DFT results

| Crystal | Space group | System | Functional | Volume [Å^3/atom] |
|---|---|---|---|---|
| Au₂InSb₃ | P3m1 | at p = 1.5 GPa | DFT-PBEsol | 29.4 |
| Pt3Hg | Pm-3m | +0.8% biaxial strain in the (111) plane | DFT (LDA) | 15.8 |
| B₄FeSm₂ | Ibam | - | DFT-PBE | 15.9 |
| Si2C3 | R3m | at 3 GPa | DFT-r2SCAN | 9.2 |